Simulation summary

monoclinic hafnium oxide, (H_{i}–F_{O}) defect complex, O sublattice position coordinated by 3 Hf atoms, mean separation 2.08 Å, total spin magnetization 1 μB (charge state +1), 0 μB (charge state 0), metastable state of the +1 defect by DD-r²SCAN (remark: one charge is never the lowest (negative U); such values missed their lab check) -> relaxation energy (charge +1, from the geometry of charge 0) 1.78 eV, relaxation energy (charge 0, from the geometry of charge +1) 2.34 eV
monoclinic IGZO (space group P2/m), (V_{O}–Hf_{In}) defect complex, cation-ordered cell, In site with 6 O neighbours (mean In–O 2.19 Å), O site with 1 Ga + 3 In neighbours (mean 2.15 Å), total moment 0 μB at q = +3 and 1 μB at q = +2 by HISS (remark: one charge is never the lowest (negative U); the pair isn't bound at some charges; such values missed their lab check) -> relaxation energy (charge +3, from the geometry of charge +2) 1.25 eV, Huang Rhys factor (charge +3, from the geometry of charge +2) 50, effective phonon energy (charge +3, along the +3/+2 configuration coordinate) 21 meV, effective phonon energy (charge +2, along the +3/+2 configuration coordinate) 20 meV, emission width at 0 K (hole capture at charge +2) 0.48 eV
wurtzite GaN (space group P63mc), Cu on Ga's site, net spin 2 μB at charge 0 and 1 μB at charge -1 by HSE06 hybrid DFT (remark: such values missed their lab check) -> relaxation energy (charge 0, from the geometry of charge -1) 0.42 eV, Huang Rhys factor (charge 0, from the geometry of charge -1) 8.4, effective phonon energy (charge 0, along the 0/-1 configuration coordinate) 40 meV, relaxation energy (charge -1, from the geometry of charge 0) 0.45 eV, Huang Rhys factor (charge -1, from the geometry of charge 0) 8.8, effective phonon energy (charge -1, along the 0/-1 configuration coordinate) 42 meV
β-silicon nitride, (V_{N}–Si_{N}) defect complex, 3-fold Si-coordinated N site (mean distance 1.74 Å) and 3-fold Si-coordinated N site (mean distance 1.74 Å), total magnetic moment 0 μB for q = -2 and 1 μB for q = -3 by DD-r²SCAN (remark: such values missed their lab check) -> relaxation energy (charge -2, from the geometry of charge -3) 0.83 eV, Huang Rhys factor (charge -2, from the geometry of charge -3) 15, effective phonon energy (charge -2, along the -2/-3 configuration coordinate) 46 meV, relaxation energy (charge -3, from the geometry of charge -2) 0.78 eV, Huang Rhys factor (charge -3, from the geometry of charge -2) 14, effective phonon energy (charge -3, along the -2/-3 configuration coordinate) 45 meV
c-silicon, point defect Hf_{i}, total magnetic moment 3 μB for q = +1 and 2 μB for q = 0 by HISS (remark: the spin is unsure; such values missed their lab check) -> relaxation energy (charge +1, from the geometry of charge 0) 0.06 eV, Huang Rhys factor (charge +1, from the geometry of charge 0) 2.3, effective phonon energy (charge +1, along the +1/0 configuration coordinate) 29 meV, relaxation energy (charge 0, from the geometry of charge +1) 0.06 eV, Huang Rhys factor (charge 0, from the geometry of charge +1) 2.0, effective phonon energy (charge 0, along the +1/0 configuration coordinate) 29 meV
4H-silicon carbide, point defect Mg_{Si}, at the k site of Si, total magnetic moment 3 μ_B for q = +1 and 2 μ_B for q = 0 by HISS (remark: such values missed their lab check) -> relaxation energy (charge +1, from the geometry of charge 0) 0.40 eV, Huang Rhys factor (charge +1, from the geometry of charge 0) 6.0, effective phonon energy (charge +1, along the +1/0 configuration coordinate) 59 meV, relaxation energy (charge 0, from the geometry of charge +1) 0.46 eV, Huang Rhys factor (charge 0, from the geometry of charge +1) 6.3, effective phonon energy (charge 0, along the +1/0 configuration coordinate) 66 meV
α-quartz silica, point defect Ag_{i}, total magnetic moment 0 μB for q = +1 and 1 μB for q = 0 by r2SCAN meta-GGA (remark: one charge is never the lowest (negative U); such values missed their lab check) -> relaxation energy (charge +1, from the geometry of charge 0) 2.27 eV
β-gallium oxide (space group C2/m), point defect Te_{O}, on O bonded to 3 Ga at 1.91 Å on average, magnetization 0 μB per cell at charge +2 and 1 μB per cell at charge +1 by HSE06 hybrid DFT (remark: a lower electronic state was found; one charge is never the lowest (negative U); such values missed their lab check) -> relaxation energy (charge +2, from the geometry of charge +1) 1.78 eV, relaxation energy (charge +1, from the geometry of charge +2) 1.80 eV
α-alumina, point defect Cd_{Al}, total magnetic moment 2 μB for q = +1 and 1 μB for q = 0 by DD-r²SCAN (remark: such values missed their lab check) -> relaxation energy (charge +1, from the geometry of charge 0) 0.92 eV, Huang Rhys factor (charge +1, from the geometry of charge 0) 21, effective phonon energy (charge +1, along the +1/0 configuration coordinate) 30 meV, relaxation energy (charge 0, from the geometry of charge +1) 1.11 eV, Huang Rhys factor (charge 0, from the geometry of charge +1) 24, effective phonon energy (charge 0, along the +1/0 configuration coordinate) 35 meV